r2SCAN gives an O–Mg defect pair (O(N)–Mg(Si)) in β-silicon nitride (lowest-energy configuration for each charge state) (remark: the supercell may bias an open shell's anisotropy; not checked against measurements) a slope of the formation energy with tensile biaxial strain in the (001) plane (charge 0) of -223 meV/%, a slope of the formation energy with tensile strain under uniaxial stress along [100] (charge 0, minimum over orientations) of -79 meV/% and a slope of the formation energy with tensile strain under uniaxial stress along [100] (charge 0, maximum over orientations) of -52 meV/%.
HSE06 predicts that Cu incorporated on the Si sublattice (Cu(Si)) in low quartz (silica) (lowest-energy configuration for each charge state) (remark: the supercell may bias an open shell's anisotropy; not checked against measurements) has a slope of the formation energy with tensile biaxial strain in the (001) plane (charge 0) of -4 meV/%, a slope of the formation energy with tensile strain under uniaxial stress along [100] (charge 0, minimum over orientations) of -5 meV/% and a slope of the formation energy with tensile strain under uniaxial stress along [100] (charge 0, maximum over orientations) of 0 meV/%.
DD-r2SCAN gives Hg on Hf's site in monoclinic HfO2 (P21/c) (in its lowest form at each charge) (remark: the supercell may bias an open shell's anisotropy; not checked against measurements) a slope of the formation energy with tensile biaxial strain in the (001) plane (charge -1, Fermi level at the valence band top) of -193 meV/% and a slope of the formation energy with tensile strain under uniaxial stress along [100] (charge -1, Fermi level at the valence band top) of -102 meV/%.
r2SCAN gives As incorporated on the Al sublattice (As(Al)) in sapphire (alumina) (lowest-energy configuration for each charge state) (remark: the supercell may bias an open shell's anisotropy; not checked against measurements) a slope of the formation energy with tensile biaxial strain in the (001) plane (charge -1, Fermi level at the valence band top) of -485 meV/% and a slope of the formation energy with tensile strain under uniaxial stress along [100] (charge -1, Fermi level at the valence band top) of -171 meV/%.
DD-r2SCAN gives Zr on Mg's site in MgO (Fm-3m) (in its lowest form at each charge) (remark: the supercell may bias an open shell's anisotropy; not checked against measurements) a slope of the formation energy with tensile biaxial strain in the (001) plane (charge +1, Fermi level at the valence band top, minimum over orientations) of -185 meV/%, a slope of the formation energy with tensile biaxial strain in the (001) plane (charge +1, Fermi level at the valence band top, maximum over orientations) of -136 meV/%, a slope of the formation energy with tensile strain under uniaxial stress along [110] (charge +1, Fermi level at the valence band top, minimum over orientations) of -87 meV/% and a slope of the formation energy with tensile strain under uniaxial stress along [110] (charge +1, Fermi level at the valence band top, maximum over orientations) of -64 meV/%.
r2SCAN gives Ag incorporated on the Ga sublattice (Ag(Ga)) in monoclinic gallium oxide (lowest-energy configuration for each charge state) (remark: the supercell may bias an open shell's anisotropy; not checked against measurements) a slope of the formation energy with tensile biaxial strain in the (001) plane (charge -1, Fermi level at the valence band top) of -183 meV/% and a slope of the formation energy with tensile strain under uniaxial stress along [100] (charge -1, Fermi level at the valence band top) of -18 meV/%.
r2SCAN gives Fe incorporated on the Ga sublattice (Fe(Ga)) in IGZO (InGaZnO4) (P2/m) (ordered cation arrangement, most stable geometry at each charge q) (remark: the supercell may bias an open shell's anisotropy; not checked against measurements) a slope of the formation energy with tensile biaxial strain in the (001) plane (charge +1, Fermi level at the valence band top) of 3 meV/% and a slope of the formation energy with tensile strain under uniaxial stress along [100] (charge +1, Fermi level at the valence band top) of -12 meV/%.
r2SCAN gives Sn incorporated on the Ti sublattice (Sn(Ti)) in anatase (titanium dioxide) (lowest-energy configuration for each charge state) (remark: the supercell may bias an open shell's anisotropy; not checked against measurements) a slope of the formation energy with tensile biaxial strain in the (001) plane (charge +1, Fermi level at the valence band top) of -61 meV/%, a slope of the formation energy with tensile strain under uniaxial stress along [100] (charge +1, Fermi level at the valence band top, minimum over orientations) of -51 meV/% and a slope of the formation energy with tensile strain under uniaxial stress along [100] (charge +1, Fermi level at the valence band top, maximum over orientations) of 2 meV/%.
HSE06 gives Cr incorporated on the In sublattice (Cr(In)) in c-indium oxide (lowest-energy configuration for each charge state) (remark: the supercell may bias an open shell's anisotropy; not checked against measurements) a slope of the formation energy with tensile biaxial strain in the (001) plane (charge +2, Fermi level at the valence band top, minimum over orientations) of 50 meV/%, a slope of the formation energy with tensile biaxial strain in the (001) plane (charge +2, Fermi level at the valence band top, maximum over orientations) of 86 meV/%, a slope of the formation energy with tensile strain under uniaxial stress along [110] (charge +2, Fermi level at the valence band top, minimum over orientations) of 2 meV/% and a slope of the formation energy with tensile strain under uniaxial stress along [110] (charge +2, Fermi level at the valence band top, maximum over orientations) of 32 meV/%.